At the r2SCAN+U level, a cobalt interstitial in CeGe4Mn2O12 (space group P4/nbm, tetragonal) shows a relaxation volume of one Co interstitial of 13.6 Å^3 and a change in total cell magnetisation on addition of one cobalt atom of 1 μB. At the r2SCAN level, interstitial Co in Rh2WO6 (space group P42/mnm) shows a relaxation volume of one Co interstitial of 12.1 Å^3. At the r2SCAN+rVV10 level, a cobalt interstitial in AgIn3P2Te2 (space group P-4m2, tetragonal) (remark: with one In atom pushed out of its site) shows a relaxation volume of one Co interstitial of 0.7 Å^3. According to r2SCAN, a cobalt interstitial in B2Fe5 (space group Cmmm, orthorhombic) (remark: with one B atom pushed out of its site) has a relaxation volume of one Co interstitial of 16.1 Å^3.